Within HSE06 hybrid DFT, YZrCu2Ga2 (P-6m2) is found to have a C33 of 128.9 GPa, a C44 of 57.11 GPa, a Voigt-Reuss-Hill Poisson ratio ν_VRH of 0.242, a longitudinal sound velocity vl (polycrystalline) of 5.103 km s⁻¹, a shear sound speed (polycrystalline) of 2.976 km s⁻¹ and a ΘD (elastic) of 374.1 K.
CaZrSb (P4/nmm) was studied in DFT (PBEsol), where its C33 equals 116.9 GPa, its C44 equals 35.18 GPa, its isotropically averaged Drude plasma energy equals 2.711 eV, its ab-plane unscreened plasma frequency equals 3.279 eV, its (ρλ)_avg over directions equals 32.70 10⁻¹⁶ Ω m² and its basal-plane resistivity scaling figure of merit (ρ0λ) equals 22.35 10⁻¹⁶ Ω m².
rhombohedral calcium nitride bromide (R3m) was studied in DFT (PBEsol), where its C33 equals 118.4 GPa, its C44 equals 22.09 GPa, its Voigt-Reuss-Hill Poisson ratio ν_VRH equals 0.259, its longitudinal sound velocity vl (polycrystalline) equals 5.356 km s⁻¹, its shear sound speed (polycrystalline) equals 3.053 km s⁻¹ and its ΘD (elastic) equals 372.4 K.
Within DFT (PBEsol), AgLa2Zn3Al4 (P-4m2) is found to have a C33 of 113.7 GPa, a C44 of 60.38 GPa, a Voigt-Reuss-Hill Poisson ratio ν_VRH of 0.265, a longitudinal sound velocity vl (polycrystalline) of 4.939 km s⁻¹, a shear sound speed (polycrystalline) of 2.794 km s⁻¹ and a ΘD (elastic) of 342.3 K.
Within DFT (PBEsol), hexagonal N5W3Zr2 (P-6m2) is found to have a C33 of 640.6 GPa, a C44 of 157.4 GPa, a Voigt-Reuss-Hill Poisson ratio ν_VRH of 0.262, a longitudinal sound velocity vl (polycrystalline) of 6.794 km s⁻¹, a shear sound speed (polycrystalline) of 3.858 km s⁻¹ and a ΘD (elastic) of 578.2 K.
Within DFT (PBEsol), tetragonal PPbTi2Zr2 (I4mm) is found to have a C33 of 219.0 GPa, a C44 of 75.97 GPa, a Voigt-Reuss-Hill Poisson ratio ν_VRH of 0.304, a longitudinal sound velocity vl (polycrystalline) of 5.221 km s⁻¹, a shear sound speed (polycrystalline) of 2.768 km s⁻¹ and a ΘD (elastic) of 348.6 K.
Within DFT (PBEsol), trigonal NTaTi (P31m) is found to have a C33 of 448.0 GPa, a C44 of 140.3 GPa, a Voigt-Reuss-Hill Poisson ratio ν_VRH of 0.276, a longitudinal sound velocity vl (polycrystalline) of 6.411 km s⁻¹, a shear sound speed (polycrystalline) of 3.567 km s⁻¹ and a ΘD (elastic) of 509.8 K.
Within DFT (PBEsol), hexagonal Al3CdGe2Y3 (P-62m) is found to have a C33 of 143.6 GPa, a C44 of 59.12 GPa, a Voigt-Reuss-Hill Poisson ratio ν_VRH of 0.282, a longitudinal sound velocity vl (polycrystalline) of 5.040 km s⁻¹, a shear sound speed (polycrystalline) of 2.776 km s⁻¹ and a ΘD (elastic) of 337.2 K.
rhombohedral AgSbSi (R3m) was studied in DFT (PBEsol), where its C33 equals 196.5 GPa, its C44 equals 4.68 GPa and its Voigt-Reuss-Hill Poisson ratio ν_VRH equals 0.335.
hexagonal N3NbTa2 (P-62c) was studied in DFT (PBEsol), where its C33 equals 687.1 GPa, its C44 equals 196.7 GPa, its Voigt-Reuss-Hill Poisson ratio ν_VRH equals 0.251, its longitudinal sound velocity vl (polycrystalline) equals 6.844 km s⁻¹, its shear sound speed (polycrystalline) equals 3.945 km s⁻¹ and its ΘD (elastic) equals 582.4 K.
rhombohedral C7Hf5Ti2 (R3m) was studied in DFT (PBEsol), where its C33 equals 175.4 GPa, its C44 equals 55.24 GPa, its Voigt-Reuss-Hill Poisson ratio ν_VRH equals 0.389, its longitudinal sound velocity vl (polycrystalline) equals 4.968 km s⁻¹, its shear sound speed (polycrystalline) equals 2.118 km s⁻¹ and its ΘD (elastic) equals 291.3 K.
trigonal SSe3TaW (P3m1) was studied in HSE06+D3(BJ), where its C33 equals 91.36 GPa, its C44 equals 21.79 GPa and its Voigt-Reuss-Hill Poisson ratio ν_VRH equals 0.226.
Within DFT (PBEsol), ScNi2Ge2 (I4/mmm) is found to have a C33 of 213.1 GPa, a C44 of 53.15 GPa, a Voigt-Reuss-Hill Poisson ratio ν_VRH of 0.356, a longitudinal sound velocity vl (polycrystalline) of 5.268 km s⁻¹, a shear sound speed (polycrystalline) of 2.488 km s⁻¹ and a ΘD (elastic) of 340.5 K.
Within HSE06 hybrid DFT, hexagonal AuNiP2Sr2 (P-6m2) is found to have a C33 of 108.1 GPa, a C44 of 35.74 GPa, a Voigt-Reuss-Hill Poisson ratio ν_VRH of 0.326, a longitudinal sound velocity vl (polycrystalline) of 4.264 km s⁻¹, a shear sound speed (polycrystalline) of 2.165 km s⁻¹ and a ΘD (elastic) of 259.3 K.
Within DFT (PBEsol), hexagonal In2RuZr6 (P-62m) is found to have a C33 of 154.8 GPa, a C44 of 46.04 GPa, a Voigt-Reuss-Hill Poisson ratio ν_VRH of 0.330, a longitudinal sound velocity vl (polycrystalline) of 4.652 km s⁻¹, a shear sound speed (polycrystalline) of 2.342 km s⁻¹ and a ΘD (elastic) of 282.6 K.
MoCu3Zn2 (P4/mmm) was studied in DFT (PBEsol), where its C33 equals 196.3 GPa, its C44 equals 101.1 GPa, its isotropically averaged Drude plasma energy equals 6.913 eV, its ab-plane unscreened plasma frequency equals 7.619 eV, its c-axis unscreened plasma energy equals 5.221 eV and its (ρλ)_avg over directions equals 7.945 10⁻¹⁶ Ω m².
hexagonal Pt2ScZn3 (P6/mmm) was studied in HSE06 hybrid DFT, where its C33 equals 283.0 GPa, its C44 equals 47.02 GPa, its Voigt-Reuss-Hill Poisson ratio ν_VRH equals 0.336, its longitudinal sound velocity vl (polycrystalline) equals 4.385 km s⁻¹, its shear sound speed (polycrystalline) equals 2.178 km s⁻¹ and its ΘD (elastic) equals 286.8 K.
trigonal IO6SrTl (P312) was studied in PBEsol+D3, where its C33 equals 80.51 GPa, its C44 equals 36.04 GPa, its Voigt-Reuss-Hill Poisson ratio ν_VRH equals 0.324, its longitudinal sound velocity vl (polycrystalline) equals 4.484 km s⁻¹, its shear sound speed (polycrystalline) equals 2.288 km s⁻¹ and its ΘD (elastic) equals 305.8 K.
tetragonal B2BaIrRh (I-4m2) was studied in DFT (PBEsol), where its C33 equals 129.8 GPa, its C44 equals 30.59 GPa, its isotropically averaged Drude plasma energy equals 2.935 eV, its ab-plane unscreened plasma frequency equals 3.126 eV, its c-axis unscreened plasma energy equals 2.510 eV and its (ρλ)_avg over directions equals 29.11 10⁻¹⁶ Ω m².
Within DFT (PBEsol), tetragonal Br5ClCs2Ge (I4mm) is found to have a C33 of 17.27 GPa, a C44 of 7.68 GPa, a Voigt-Reuss-Hill Poisson ratio ν_VRH of 0.264, a longitudinal sound velocity vl (polycrystalline) of 2.103 km s⁻¹, a shear sound speed (polycrystalline) of 1.190 km s⁻¹ and a ΘD (elastic) of 122.8 K.
Within DFT (PBEsol), tetragonal GeTe4Zn2 (I-4) is found to have a C33 of 52.64 GPa, a C44 of 26.03 GPa, a Voigt-Reuss-Hill Poisson ratio ν_VRH of 0.256, a longitudinal sound velocity vl (polycrystalline) of 3.334 km s⁻¹, a shear sound speed (polycrystalline) of 1.909 km s⁻¹ and a ΘD (elastic) of 205.5 K.
Within DFT-LDA, rhombohedral ordered InP0.5Sb0.5 (R3m) is found to have a C33 of 104.6 GPa, a C44 of 22.72 GPa, a Voigt-Reuss-Hill Poisson ratio ν_VRH of 0.302, an empirically estimated Vickers hardness of 3.871 GPa, a longitudinal sound velocity vl (polycrystalline) of 4.081 km s⁻¹ and a shear sound speed (polycrystalline) of 2.175 km s⁻¹.
tetragonal CMgScY2 (P4/mmm) was studied in HSE06 hybrid DFT, where its C33 equals 159.8 GPa, its C44 equals 63.75 GPa, its Voigt-Reuss-Hill Poisson ratio ν_VRH equals 0.209, its longitudinal sound velocity vl (polycrystalline) equals 6.311 km s⁻¹, its shear sound speed (polycrystalline) equals 3.829 km s⁻¹ and its ΘD (elastic) equals 442.9 K.
tetragonal Cu2GaS4Y (I-4) was studied in DFT (PBEsol), where its C33 equals 105.1 GPa, its C44 equals 12.09 GPa, its Voigt-Reuss-Hill Poisson ratio ν_VRH equals 0.419, its longitudinal sound velocity vl (polycrystalline) equals 4.757 km s⁻¹, its shear sound speed (polycrystalline) equals 1.778 km s⁻¹ and its ΘD (elastic) equals 220.4 K.
trigonal S5SeSn2W (P3m1) was studied in rVV10, where its C33 equals 40.14 GPa, its C44 equals 10.68 GPa and its Voigt-Reuss-Hill Poisson ratio ν_VRH equals 0.260.
Within HSE06 hybrid DFT, Ti4In3 (P6/mmm) is found to have a C33 of 209.6 GPa, a C44 of 77.00 GPa, a Voigt-Reuss-Hill Poisson ratio ν_VRH of 0.212, a longitudinal sound velocity vl (polycrystalline) of 5.605 km s⁻¹, a shear sound speed (polycrystalline) of 3.389 km s⁻¹ and a ΘD (elastic) of 418.9 K.
trigonal BaLaP2Pd2 (P-3m1) was studied in DFT (PBEsol), where its C33 equals 130.1 GPa, its C44 equals 34.47 GPa, its isotropically averaged Drude plasma energy equals 3.462 eV, its ab-plane unscreened plasma frequency equals 4.213 eV, its c-axis unscreened plasma energy equals 0.685 eV and its (ρλ)_avg over directions equals 26.50 10⁻¹⁶ Ω m².
Within HSE06 hybrid DFT, In2AlNAs2 (P3m1) is found to have a C33 of 160.9 GPa, a C44 of 31.93 GPa, a Voigt-Reuss-Hill Poisson ratio ν_VRH of 0.309, an empirically estimated Vickers hardness of 5.173 GPa, a longitudinal sound velocity vl (polycrystalline) of 4.838 km s⁻¹ and a shear sound speed (polycrystalline) of 2.542 km s⁻¹.
tetragonal CGa2S (P-4m2) was studied in DFT (PBEsol), where its C33 equals 185.5 GPa, its C44 equals 75.55 GPa, its longitudinal sound velocity vl (polycrystalline) equals 6.426 km s⁻¹, its shear sound speed (polycrystalline) equals 3.687 km s⁻¹ and its ΘD (elastic) equals 487.6 K.
trigonal ordered Ba0.5Sr0.5PtAs (P-3m1) was studied in DFT (PBEsol), where its C33 equals 91.87 GPa, its C44 equals 28.92 GPa, its isotropically averaged Drude plasma energy equals 4.521 eV, its ab-plane unscreened plasma frequency equals 5.436 eV, its c-axis unscreened plasma energy equals 1.494 eV and its (ρλ)_avg over directions equals 14.35 10⁻¹⁶ Ω m².
Within DFT (PBEsol), hexagonal Hf2InN (P6_3/mmc) is found to have a C33 of 255.6 GPa, a C44 of 103.0 GPa, a Voigt-Reuss-Hill Poisson ratio ν_VRH of 0.245, a longitudinal sound velocity vl (polycrystalline) of 4.827 km s⁻¹, a shear sound speed (polycrystalline) of 2.805 km s⁻¹ and a ΘD (elastic) of 364.6 K.
trigonal CaMn2O8 (P-3m1) was studied in rVV10, where its C33 equals 22.19 GPa, its C44 equals 19.75 GPa and its Voigt-Reuss-Hill Poisson ratio ν_VRH equals 0.289.